Calculated properties

Task: estimate the hybrid DFT (HSE06) result for a (100)-oriented surface of tetragonal In2 Ir2 Sr1 (space group I4/mmm) (d$_{slab}$ = 4.5 Å) (remark: doubtful: it includes the strain energy of another functional's geometry).
Answer: γ$_{surf}$ 1.03 J/m^2

Task: estimate the optB88-vdW result for Ti2Ir13Rh (space group Cm) (close pair).
Answer: density of electronic states g(E) within roughly 0.4 eV on either side of the Fermi level 0.769 states/eV per atom

Task: estimate the DFT (PBEsol) result for the (110) surface of Y5Ir4In (space group P4/mmm) (9.4 Å film).
Answer: WF 3.62 eV

Task: estimate the DFT (PBEsol) result for a (110)-oriented surface of tetragonal Au1 Fe1 Pt2 (space group P4/mmm) (d$_{slab}$ = 3.9 Å).
Answer: avg. NN distance r$_{NN}$ 2.602 angstrom, slab thickness between the outermost nuclei 2.073 angstrom and shortest interatomic distance d$_{min}$ 2.520 angstrom

Q: What does DFT (r2SCAN) give for TiMoC (space group I41md)?
A: The density of electronic states g(E) within roughly 0.4 eV on either side of the Fermi level is 0.613 states/eV per atom.

Task: estimate the r²SCAN+D3(BJ)-ATM result for a neutral Sc vacancy (VSc) in tetragonal ordered Sc$_{0.2}$Al$_{0.8}$N (space group I$\bar{4}$m2) (50-atom simulation cell).
Answer: net spin magnetic moment per cell 3 Bohr magnetons and largest single-site spin moment (m$_{max}$) 0.533 Bohr magnetons

Q: What does SevenNet-0 (machine-learned potential) give for Ga on the Al site (GaAl) (site 2 of 3) in trigonal Al5 Co1 (space group P$\bar{3}$m1) (1/20 substitution)?
A: The substitution energy is 0.28 eV.

Task: estimate the DFT (r2SCAN) result for a (010)-oriented surface of monoclinic Pd1 Pt1 Se2 Te2 (space group Pc) (d$_{slab}$ = 13.0 Å).
Answer: WF 4.53 eV